Simulation summary

With r²SCAN+rVV10, we obtain for an inhibitor layer of butanethiol (bound by BuSH → C4H9S* + ½ H2) on bare rhodium(111) (0.99 nm² surface unit cell, packing density 1.0 molecules/nm²) a projected vdW area of the molecules per unit surface area, overlaps counted once of 0.30, a largest opening diameter of 6.4 angstrom and a mean thickness of the molecular layer, from the surface to each molecule's top atom of 5.1 angstrom.
With r²SCAN+rVV10, we obtain for an inhibitor layer of butylphosphonic acid (bound by BuPO3H2 → PC4H10O3* + ½ H2) on clean c-TaN(100), distorted (1.54 nm² surface unit cell, packing density 0.6 molecules/nm²) (remark: its electronic state is in doubt; r2SCAN+rVV10's magnetism here may be an artefact) a projected vdW area of the molecules per unit surface area, overlaps counted once of 0.26, a largest opening diameter of 9.2 angstrom and a mean thickness of the molecular layer, from the surface to each molecule's top atom of 4.2 angstrom.
Calculations on a full inhibitor layer of butylphosphonic acid (bound by BuPO3H2 + OH* → PC4H10O3* + H2O) on native-oxide model for ruthenium consisting of a disordered RuO2 layer on Ru(0001) with 3.8 OH per square nanometre (1.57 nm² surface unit cell, packing density 3.8 molecules/nm²) with r²SCAN+rVV10 (remark: one patch of a glass that a learned potential made; sensitive to the site; some protons have moved) yield a projected vdW area of the molecules per unit surface area, overlaps counted once of 0.95, a largest opening diameter of 1.2 angstrom and a mean thickness of the molecular layer, from the surface to each molecule's top atom of 6.0 angstrom.
Calculations on an inhibitor layer of aniline (bound by aniline → C6H6N* + H*, opening a bond of the surface) on Si0.5Ge0.5(100) whose mixed Si-Ge dimers bear OH on Si and H on Ge, on alternating sides of the row (1.22 nm² surface unit cell, packing density 0.8 molecules/nm²) with r²SCAN+rVV10 (remark: this layer may not form) yield a projected vdW area of the molecules per unit surface area, overlaps counted once of 0.25, a largest opening diameter of 8.8 angstrom and a mean thickness of the molecular layer, from the surface to each molecule's top atom of 3.9 angstrom.
With r²SCAN+rVV10, we obtain for an inhibitor layer of butanethiol (bound by BuSH + OH* → C4H9S* + H2O) on GaN(0001) with 3/4 ML OH and 1/4 ML H2O on the top-layer Ga atoms (1.05 nm² surface unit cell, packing density 1.0 molecules/nm²) (remark: the slab has a lower form; this layer may not form) a projected vdW area of the molecules per unit surface area, overlaps counted once of 0.26, a largest opening diameter of 6.6 angstrom and a mean thickness of the molecular layer, from the surface to each molecule's top atom of 4.5 angstrom.
With r²SCAN+rVV10, we obtain for a full inhibitor layer of octylphosphonic acid (bound by OctPO3H2 + OH* → PC8H17O3* + H* + H2O) on amorphous HfO2 surface with an OH density of 6.7 nm⁻² (1.19 nm² surface unit cell, packing density 5.0 molecules/nm²) (remark: one patch of a glass that a learned potential made; sensitive to the site; some protons have moved; the first product reacted further) a projected vdW area of the molecules per unit surface area, overlaps counted once of 1, a largest opening diameter of 0.0 angstrom and a mean thickness of the molecular layer, from the surface to each molecule's top atom of 10.9 angstrom.
Calculations on an inhibitor layer of 3-hexyne (bound by hexyne + H* → C6H11*) on TiN(111) + 1 ML O (next-layer N sites) + 1/3 ML H (on O) (1.62 nm² surface unit cell, packing density 0.6 molecules/nm²) with r²SCAN+rVV10 yield a projected vdW area of the molecules per unit surface area, overlaps counted once of 0.21, a largest opening diameter of 8.8 angstrom and a mean thickness of the molecular layer, from the surface to each molecule's top atom of 5.2 angstrom.
Calculations on an inhibitor layer of octylphosphonic acid (bound by OctPO3H2 → PC8H18O3* + ½ H2) on bare ruthenium(0001) (1.57 nm² surface unit cell, packing density 0.6 molecules/nm²) with r²SCAN+rVV10 yield a projected vdW area of the molecules per unit surface area, overlaps counted once of 0.40, a largest opening diameter of 7.3 angstrom and a mean thickness of the molecular layer, from the surface to each molecule's top atom of 5.0 angstrom.